compound, system, theory, remark, energy of the adsorbed products relative to the separated reactants [eV], reaction energy from the separated reactants to the separated products [eV], energy of desorption of the volatile product [eV]
product state of O-H* + Ru(C₆H₆)(chd) → O-Ru(C₆H₆)(chd·H)* on a-HfO₂ at 6.7 OH nm⁻², "reaction Ru(C6H6)(chd·H)* + H2 → RuH(C6H6)* + chd·H2, simulation cell cross-section 1.19 nm²", ωB97M-V//r2SCAN+rVV10, not checked against measurements; one patch of a glass that a learned potential made; other bonds change too, 0.10, 0.62, 0.52
methyl-functionalized amorphous SiO₂ (model of SiOCH) with 2.8 Si-CH₃/nm² and 1.4 OH/nm², "reaction C2H3O2* + HCl → AcOH + Cl* at a full inhibitor layer of acetic acid (bound by AcOH + OH* → C2H3O2* + H2O; 0.7 per nm²), simulation cell cross-section 1.45 nm²", HSE06-D3(BJ)//r2SCAN+rVV10, r2SCAN+rVV10 missed its lab check on layers' densities and losses; one patch of a glass that a learned potential made; the slab may have a lower form, -0.38, 0.01, 0.39